Crystal & Space group & Case & Method & Remark & Result & experiment \\
\hline
Mg2 O4 Si1 & Cmc2$_{1}$ & zirconium atom occupying a magnesium lattice site (Zr$_\text{Mg}$) (4-fold site), 1-in-12 replacement & hybrid DFT (HSE06) & - & theoretical largest energy gap near the Fermi level 5.217 eV; theoretical HOMO-LUMO energy gap ΔE$_{HL}$ 0.722 eV; cell spin magnetic moment 2 Bohr magnetons; maximum spin magnetic moment on a single atom 1.292 Bohr magnetons & undoped Mg2 O4 Si1 (forsterite, Pnma): band gap 8.7 eV (300 K, normal-incidence specular reflectance) \\
Cd1 Te3 Zn2 & Cmc2$_{1}$ & neutral hydrogen interstitial (H$_\text{i}$), 36-atom host supercell & DD-RSH-CAM & doubtful & theoretical largest energy gap near the Fermi level 1.002 eV & - \\
As2 Cu2 K3 Rb1 & Pm & neutral vacancy on the arsenic sublattice (V$_\text{As}$) (8-fold site), 32-atom host supercell & RS-DDH & doubtful: a label or description may not fit the structure that was computed & theoretical largest energy gap near the Fermi level 0.920 eV & - \\
Ge2 Sc2 Se5 & Cm & neutral vacancy on the selenium sublattice (V$_\text{Se}$) (site 1 of 5), 36-atom host supercell & DFT (r2SCAN) & - & theoretical largest energy gap near the Fermi level 0.266 eV; theoretical HOMO-LUMO energy gap ΔE$_{HL}$ 0.251 eV & - \\